## interstitial C at the Σ11 (113)[1-10] symmetric tilt grain boundary in fluorite CoSi2, one solute atom per 0.94 nm²
r²SCAN results
remark: not checked against measurements; it's nearly two separate defects in one place
segregation energy from its most stable form, which pushes one Co off its site into an interstice, in bulk CoSi2 (negative if bound) (most stable site): -0.83 eV